Simulation summary

| formula | symmetry | system | functional | remark | result |
|---|---|---|---|---|---|
| trigonal TiMo3Se2Te6 | No. 156 | - | r²SCAN+rVV10 | - | lowest optical-branch frequency at the BZ center (negative for an imaginary mode) 14.43 1/cm |
| chalcopyrite silver gallium ditelluride | - | under biaxial strain of +3% in the (110) plane | GGA-PBEsol | - | lowest optical-branch frequency at the BZ center (negative for an imaginary mode) 34.25 1/cm |
| monoclinic Pb3ZnTe4 | No. 12 | - | GGA-PBEsol | - | lowest optical-branch frequency at the BZ center (negative for an imaginary mode) 34.76 1/cm |
| monoclinic AgGaSSe | No. 12 | - | rVV10 | - | lowest optical-branch frequency at the BZ center (negative for an imaginary mode) 18.39 1/cm |
| tetragonal Sb4AlP4As | No. 119 | at the lattice parameters of In4AlP4As | GGA-PBEsol | - | lowest optical-branch frequency at the BZ center (negative for an imaginary mode) -85.15 1/cm |
| orthorhombic Lu2Pd2Ge | No. 71 | - | GGA-PBEsol | - | lowest optical-branch frequency at the BZ center (negative for an imaginary mode) 70.62 1/cm |
| tetragonal Ba2MgTe2I2 | No. 139 | - | r²SCAN | - | lowest optical-branch frequency at the BZ center (negative for an imaginary mode) -41.73 1/cm; ε_∞ (isotropic average) 4.838; static refractive index n(0) averaged over directions 2.200 |
| NbCo2Zn | Fm-3m | -1.2% biaxial strain in the (001) plane | GGA-PBEsol | - | lowest optical-branch frequency at the BZ center (negative for an imaginary mode) 195.2 1/cm |
| rhombohedral Pb3SnSe4 | No. 166 | under biaxial strain of -2% in the (0001) plane | LDA | - | lowest optical-branch frequency at the BZ center (negative for an imaginary mode) 27.46 1/cm |
| trigonal Ga4Te3Se | No. 156 | P = 4.5 GPa | rVV10 | - | lowest optical-branch frequency at the BZ center (negative for an imaginary mode) 28.49 1/cm |
| tetragonal Ta2V2GeSi | No. 99 | - | r²SCAN | - | lowest optical-branch frequency at the BZ center (negative for an imaginary mode) 91.53 1/cm |
| zinc-blende gallium monoarsenide | No. 216 | under +4.5% shear between [001] and [110] | bond-order (force field) | - | lowest optical-branch frequency at the BZ center (negative for an imaginary mode) 304.3 1/cm |
| rhombohedral Mo2Si3C5 | No. 160 | - | PET-OMAD-S (machine-learned potential) | - | lowest optical-branch frequency at the BZ center (negative for an imaginary mode) 75.66 1/cm |
| tetragonal LaLu2Ga2 | No. 139 | - | HSE | - | lowest optical-branch frequency at the BZ center (negative for an imaginary mode) 62.44 1/cm |
| tetragonal KLiZnTe2 | No. 119 | - | SOGGA | - | lowest optical-branch frequency at the BZ center (negative for an imaginary mode) 71.71 1/cm; ε_∞ (isotropic average) 6.488; static refractive index n(0) averaged over directions 2.547 |
| trigonal ScAgS2 | No. 156 | - | PET-MAD-S 1.6 (machine-learned potential) | - | lowest optical-branch frequency at the BZ center (negative for an imaginary mode) 46.55 1/cm |
| tetragonal Sc2MnAuC | No. 123 | P = 4 GPa | GGA-PBEsol | not the ground state | lowest optical-branch frequency at the BZ center (negative for an imaginary mode) 100.5 1/cm |
| tetragonal Ta2MnFeRu4 | No. 139 | - | GGA-PBEsol | - | lowest optical-branch frequency at the BZ center (negative for an imaginary mode) 85.26 1/cm |
| Mg2Mo3O8 | P63mc | - | GGA-PBEsol | doubtful: the cells may differ in a second way, such as a distortion that only some of them made, so their differences needn't come from the stated change | lowest optical-branch frequency at the BZ center (negative for an imaginary mode) 62.11 1/cm |
| cubic KRbNaInF6 | No. 216 | - | SevenNet-l3i5 (machine-learned potential) | - | lowest optical-branch frequency at the BZ center (negative for an imaginary mode) -66.90 1/cm |
| YInS2 | R-3m | - | LDA | - | lowest optical-branch frequency at the BZ center (negative for an imaginary mode) 53.73 1/cm |
| monoclinic CaP2 | No. 11 | - | MACE-MPA-0 (machine-learned potential) | - | lowest optical-branch frequency at the BZ center (negative for an imaginary mode) 103.0 1/cm |
| rhombohedral BaLa2HfO6 | No. 146 | at the lattice parameters of SrLa2HfO6 | GGA-PBEsol | - | lowest optical-branch frequency at the BZ center (negative for an imaginary mode) 97.77 1/cm; ε_∞ (isotropic average) 4.542; static refractive index n(0) averaged over directions 2.131; double refraction (n_e − n_o) -0.063 |
| Cs3RbSe2 | P-4m2 | - | PET-OMAD-S (machine-learned potential) | - | lowest optical-branch frequency at the BZ center (negative for an imaginary mode) 37.19 1/cm |